Computed values

r²SCAN-L predicts that Mo3Ta4 in R-3m has a formation energy of -0.2 eV per atom.